Computed values

Formula & System & Functional & Remark & Result \\
\hline
missing O atom with N added, near the boundary of amorphous La$_2$O$_3$ on amorphous HfO$_2$ & 0.5 Å into the amorphous HfO2 from interface 1 & HISS & one site in one model; a metastable level in HSE06; includes a wider rearrangement of the stack; the same calculation in HSE06 missed its lab check & thermodynamic transition level ε(+3/+2) relative to the valence band maximum of amorphous La$_2$O$_3$ 2.94 eV; thermodynamic transition level ε(+2/+1) relative to the valence band maximum of amorphous La$_2$O$_3$ 1.65 eV; thermodynamic transition level ε(+1/0) relative to the valence band maximum of amorphous La$_2$O$_3$ 2.56 eV \\
O vacancy near the amorphous La$_2$O$_3$/amorphous SiO$_2$ interface & 4.4 Å into the amorphous SiO2 from interface 1, at a site bonded to 2 Si & DFT (r2SCAN) & one site in one model; includes a wider rearrangement of the stack; not converged with the cell's size; an unsure charge correction; the same calculation in HSE06 missed its lab check & thermodynamic transition level ε(+2/+1) relative to the valence band maximum of amorphous La$_2$O$_3$ 1.28 eV; thermodynamic transition level ε(+1/0) relative to the valence band maximum of amorphous La$_2$O$_3$ 1.92 eV \\